DFT results

orthorhombic YRuP in Pnma, 99Ru Mössbauer spectroscopy; r2SCAN; Ru Mössbauer shift δ (w.r.t. Ru metal): -0.47 mm/s; Ru quadrupole coupling constant: 0.54 mm/s; Ru-site Vzz: 6.97 ×10²¹ V/m²; ηQ(Ru): 0.15
monoclinic Nb2Se2S in P21/m; r2SCAN (remark: metallic, and in good metals electrons carry most of the heat); electronic thermal conductivity at 300 K from the Wiedemann–Franz law (PBEsol): 3.1 W/m·K; bulk/shear modulus ratio: 1.61; longitudinal wave speed cL: 4.77 km s⁻¹; transverse elastic wave velocity vt: 2.78 km s⁻¹; mean sound velocity vm: 3.09 km s⁻¹; Debye characteristic temperature: 339 K; minimum lattice thermal conductivity κ_min: 0.78 W/m·K
tetragonal ordered Rb0.2K0.8I in I4/mmm; r²SCAN+rVV10; average volume per atom: 44.2 Å³ per atom
Nb6PtGa in Pm-3; r2SCAN; average volume per atom: 17.2 Å³ per atom